Computed values

At the r2SCAN+rVV10 level, FrTlTe2 [I4/mcm] shows a shortest Tl–Te distance of 2.90 angstrom and a d$_{NN}$(Fr–Fr) of 3.86 angstrom.
According to r2SCAN+rVV10, C$_{17}$H$_{14}$BrMnN$_{2}$O$_{4}$S [P$\bar{1}$, no. 2] has an average Bader charge of N of -1.30 e, an average Bader charge of H of 0.08 e, an average Bader charge of Mn of 1.20 e, an average Bader charge of C of 0.33 e, an average Bader charge of O of -1.21 e and an average Bader charge of S of 0.09 e.